Calculated properties

ωB97M-V//ωB97X-D3(BJ) predicts that the gas-phase dissociative ionization e⁻ + MoCp(NH2) → Mo(NH2) + Cp⁺ + 2 e⁻ (remark: not checked against measurements; a structure keeps a stray imaginary mode) has a thermochemical threshold at 0 K of 12.18 eV.